Computed values

rev-vdW-DF2 gives the dissociation of adsorbed Mo(NH3)P(PF3)3 into adsorbed Mo(NH3)(PF3)3 and P on Mo/N-terminated β-Mo2N(001) (remark: the barrier may be too low, as DFT didn't follow the whole path) a length of the breaking Mo-P bond in the transition state of 3.59 Å, a magnitude of the TS imaginary frequency with the slab atoms held fixed of 19 cm⁻¹, a net Bader charge on the adsorbate in the activated complex of -1.25 e and a ZPE(TS) − ZPE(reactant state) of -0.02 eV.